Sr2MgP2 [Ibam] by r2SCAN+rVV10 => single-crystal elastic constant C11 61.4 GPa, single-crystal elastic constant C12 48.6 GPa, single-crystal elastic constant C13 33.2 GPa, single-crystal elastic constant C22 96.8 GPa, single-crystal elastic constant C23 23.1 GPa, single-crystal elastic constant C33 94.1 GPa